First-principles data

amorphous InGaZnO4 of low density (5.53 g/cm³), O atom (bonded to 1 Ga and 2 Zn; to 1 Ga and 3 Zn without the defect; 3.32 Å from the defect) at interstitial H (charge +1; as a hydroxyl; nearest metals In at 2.5 Å, Zn at 2.6 Å, In at 2.6 Å, Zn at 2.7 Å and Ga at 2.9 Å)
functional: HSE06 on r2SCAN geometries
remark: such values missed their lab check; a learned potential made the glass; includes a lasting rearrangement of the glass
¹⁷O QCC (C_Q): 4.48 MHz